First-principles data

## amorphous form of InGaZnO₄, In atom (with a share of the trapped electrons; neighbours O at 2.13, 2.21, 2.32 and 2.35 Å; nearest metal Zn at 2.89 Å; 3.44 Å from the defect) at an O vacancy holding one H (charge -1; as H on metal; the missing O was bonded to 1 In, 1 Ga and 2 Zn; nearest metals Ga at 1.7 Å, Zn at 2.0 Å, Zn at 2.4 Å, In at 3.1 Å and Ga at 3.2 Å)
LAK on r2SCAN geometries results
remark: such values missed their lab check, which had only other elements; a learned potential made the glass; it may ionize in a larger cell; metals trap two of the electrons, and in HSE06 such forms are almost never as stable as charge +1
quadrupole coupling C_Q of ¹¹⁵In: -193 MHz
field-gradient asymmetry η: 0.51